First-principles data

Compound  Symmetry  Case  Theory  Remark  Result
TiSn3S2Se6  Cm  -  rVV10  -  volume per atom 25.3 Å³/atom
strontium lead tin oxide (SrPb2SnO)  P4/mmm  -  optPBE-vdW  -  volume per atom 26.6 Å³/atom
RuCl2Br  Cc  neutral Ru vacancy (V_Ru), 32-atom cell  r²SCAN+D3(BJ)  -  electronic density of states near the Fermi level (within about 0.4 eV) 0.720 states/eV per atom
Mg3Cd3S5Te  Cm  neutral antisite Mg on the Cd sublattice (Mg_Cd) (site 3 of 3), 36-atom cell  r2SCAN  -  avg. 1NN radial relaxation around the defect (+ outward, − inward) -0.075 angstrom; largest displacement of a host atom 0.083 angstrom
stannite copper iron tin sulfide  -  Mn dopant on a Cu site (Mn_Cu), 1 in 8  r²SCAN+rVV10  not the ground state  total spin magnetic moment of the cell 20.03 μB; maximum local spin moment 4.312 μB
Mo-Rh-Zn compound Mo4Rh5Zn  P4/mmm  (110) surface plane, 3.9 Å film  HSE06  -  electronic density of states near the Fermi level (within about 0.2 eV) 0.753 states/eV per atom
YTaN2O  Pmc21  neutral O vacancy (V_O), 40-atom cell, from the pure elements  r²SCAN+rVV10  -  energy of formation 5.68 eV
tetragonal iron disilicide  -  -  r²SCAN+SOC  -  electronic density of states near the Fermi level (within about 0.4 eV) 0.383 states/eV per atom
HfInSe2  R3m  -  r²SCAN-L  -  theoretical E_g 0.00 eV
HgZnSSe  P2221  (110) surface plane, 12.2 Å film  WC  -  VBM depth below vacuum 5.60 eV
Ba2TaS2Se2  I4/mmm  (100) surface plane, 4.8 Å film  HSE06  -  electronic density of states near the Fermi level (within about 0.2 eV) 0.453 states/eV per atom
Pb3CdTeSe3  P4mm  -  TASK  -  theoretical E_g 0.58 eV